We ran r2SCAN on AgMnZrS4 (space group Imma, #74) (remark: not the ground state) and found that its density ρ is 4.335 g cm⁻³, its ⟨d_NN⟩ is 2.487 Å, its lattice parameter a is 7.448 Å, its unit cell dimension b is 7.545 Å, its cell parameter along the c axis is 10.42 Å and its average distance from Ag to its 4 nearest neighbors is 2.482 Å.